DFT results

According to BEEF-vdW on rescaled rev-vdW-DF2 geometries, Hf substituting for one Al atom at a depth of 2.9 Å in Al-terminated NiAl(100) (remark: the same calculation in rev-vdW-DF2 missed its lab check on pure metals) has an impurity segregation energy, E(this site) − E(same site type 5.7 Å deep) of -0.23 eV. At the r²SCAN+rVV10 on rescaled rev-vdW-DF2 geometries level, Ni substituting for one Mo atom at a depth of 1.4 Å in Mo(100) (remark: the same calculation in rev-vdW-DF2 missed its lab check on pure metals; reference state: run without spin, though it may be magnetic) shows an impurity segregation energy, E(this site) − E(same site type 4.6 Å deep) of -0.39 eV. At the rev-vdW-DF2 level, S in place of one Ti atom 1.3 Å below the Si-terminated C49-TiSi2(021) surface (axes a < c < b, S relaxes off the site) (remark: this method missed its lab check on pure metals; the real surface would probably be partly covered by its own adatoms; metastable, as the impurity lies lower away from the site; reference state: metastable, as a structure with a displaced host atom lies lower) shows an impurity segregation energy, E(this site) − E(same site type 4.5 Å deep) of -1.72 eV. According to HSE06 on r²SCAN geometries, Zn-site Hg at the (111) ISF in zinc sulfide (F-43m) (in the q = 0 charge state) (remark: not checked against measurements) has an E_seg at the site nearest the fault plane, negative for binding of -0.003 eV and a minimum segregation energy among sites near the fault, negative if attractive of -0.008 eV.